Calculated properties

Compound & Case & Method & Remark & Result \\
\hline
antipolar orthorhombic Pbca HfO$_2$ with a titanium cation fraction of 12.5% & in-plane cell vectors of the polar phase's (111) plane scaled by +2% biaxial strain, own orientation of lowest energy, one special quasi-random Hf$_{28}$Ti$_4$O$_{64}$ cell & HSE06 on r²SCAN+rVV10 geometries & not checked against measurements & calculated E$_g$ (counting any defect levels) 4.47 eV \\
wurtzite AlN alloyed with Mg and Hf at 16.7% and 16.7% of the cation sites, respectively & film orientation (0001), -2% biaxial strain, single quasi-random Al$_{32}$Mg$_8$Hf$_8$N$_{48}$ supercell, lowest unconstrained path located for switching 48 formula units & HSE06 on r²SCAN+rVV10 geometries & - & calculated E$_g$ (at the transition state) 3.50 eV \\
Lu-doped antipolar orthorhombic Pbca Hf$_{0.5}$Zr$_{0.5}$O$_2$ with 6.25% Lu on the cation sites and 1.56% charge-compensating O vacancies on the O sites & in-plane cell vectors of the polar phase's (111) plane scaled by -2% biaxial strain, own orientation of lowest energy, one special quasi-random Hf$_{15}$Zr$_{15}$Lu$_2$O$_{63}$ cell & PBEsol & not checked against measurements & calculated E$_g$ (counting any defect levels) 3.38 eV \\
Hf-doped layered hexagonal AlN with charge-compensating cation vacancies (Hf on 6.25%, vacancies on 2.08% of cation sites), layers held flat & epitaxial constraint: wurtzite-phase (0001), biaxial strain +2%, single quasirandom configuration, Al$_{44}$Hf$_3$N$_{48}$ & r²SCAN & the same calculation in HSE06 missed its lab check & calculated E$_g$ (counting any defect levels) 3.24 eV \\
Hf$_{0.25}$Zr$_{0.75}$O$_2$:Si (Pca2₁, Si on 3.12% of cation sites) & no applied stress, one quasirandom Zr$_{24}$Hf$_7$SiO$_{64}$ supercell, lowest-energy route found for polarity inversion of 32 f.u., path unconstrained & HSE06 on r²SCAN+rVV10 geometries & - & calculated E$_g$ (at the transition state) 5.71 eV \\
vacancy-compensated Ba-doped Pca2₁ HfO$_2$, Ba on 6.25% of cation sites and vacancies on 3.12% of O sites & film orientation (111), 0% biaxial strain, single quasi-random Hf$_{30}$Ba$_2$O$_{62}$ supercell, lowest unconstrained path located for switching 32 formula units & HSE06 on r²SCAN+rVV10 geometries & - & calculated E$_g$ (at the transition state) 5.57 eV \\
wurtzite AlN with In on 4.17% of the cation sites and Lu on 4.17% of the cation sites & stress-free, one quasi-random Al44In2Lu2N48 cell, uniform polarization reversal through the layered hexagonal structure & HSE06 on r²SCAN+rVV10 geometries & - & calculated E$_g$ (at the transition state) 4.05 eV \\
ZrO$_2$ in the centrosymmetric orthorhombic Pbcn structure with scandium substituting for 6.25% of the cations and chlorine for 3.12% of the anions & fully relaxed Zr$_{30}$Sc$_2$O$_{62}$Cl$_2$ supercell, one special quasi-random structure & HSE06 on r²SCAN+rVV10 geometries & not checked against measurements & calculated E$_g$ (counting any defect levels) 5.84 eV \\
Co-substituted wurtzite ZnO (4.17% cation-site substitution) & fully relaxed Zn$_{46}$Co$_2$O$_{48}$ supercell, one special quasi-random structure & HSE06 on r²SCAN+rVV10 geometries & this method missed its lab check; a structure has almost no gap, so the k-mesh may be too coarse & calculated E$_g$ (counting any defect levels) 2.05 eV \\
wurtzite AlN alloyed with Mg and Si at 8.33% and 8.33% of the cation sites, respectively & film orientation (0001), 0% biaxial strain, single quasi-random Al$_{40}$Mg$_4$Si$_4$N$_{48}$ supercell, lowest unconstrained path located for switching 48 formula units & HSE06 on r²SCAN+rVV10 geometries & - & calculated E$_g$ (at the transition state) 4.60 eV \\
Si-doped layered hexagonal ZnO with charge-compensating cation vacancies (Si on 2.08%, vacancies on 2.08% of cation sites), layers held flat & fully relaxed Zn$_{46}$SiO$_{48}$ supercell, one special quasi-random structure & r²SCAN+rVV10 & the same calculation in HSE06 missed its lab check & calculated E$_g$ (counting any defect levels) 1.18 eV \\
polar orthorhombic (Pca21) Hf0.5Zr0.5O2 with uncompensated vacancies on 1.56% of the O sites & (111) film at 0% biaxial strain, one quasi-random Hf16Zr16O63 cell, uniform polarization reversal with oxygen crossing the cation planes, through Pbcm & HSE06 on r²SCAN+rVV10 geometries & - & calculated E$_g$ (at the transition state) 2.78 eV \\
P21/c HfO$_2$ with 6.25% of the cations replaced by Gd, charge-balanced by O vacancies at 1.56% site concentration & in-plane cell vectors of the polar phase's (001) plane scaled by +3% biaxial strain, own orientation of lowest energy, one special quasi-random Hf$_{30}$Gd$_2$O$_{63}$ cell & r²SCAN & not checked against measurements; 4f levels left out & calculated E$_g$ (counting any defect levels) 4.41 eV \\
tetragonal (P42/nmc) ZrO$_2$ co-doped with 6.25 at.% Mg and 12.5 at.% Nb (cation basis) & fully relaxed Zr$_{26}$Nb$_4$Mg$_2$O$_{64}$ supercell, one special quasi-random structure & HSE06 on r²SCAN+rVV10 geometries & not checked against measurements & calculated E$_g$ (counting any defect levels) 4.48 eV \\
tetragonal (P42/nmc) Hf$_{0.5}$Zr$_{0.5}$O$_2$ co-doped with 3.12 at.% Ca and 6.25 at.% Ta (cation basis) & fully relaxed Zr$_{15}$Hf$_{14}$Ta$_2$CaO$_{64}$ supercell, one special quasi-random structure & HSE06 & not checked against measurements; the tetragonal cell is distorted, and is tetragonal only on average & calculated E$_g$ (counting any defect levels) 5.38 eV \\
bilayer of GaSe-type GaInS2 (S-In-Ga-S from the bottom) on GaSe-type GaInS2 (S-Ga-In-S from the bottom) in AbbA BaaB stacking & stacking listed bottom to top, anions in uppercase & rev-vdW-DF2 with spin-orbit coupling & not checked against measurements & calculated E$_g$ 1.42 eV \\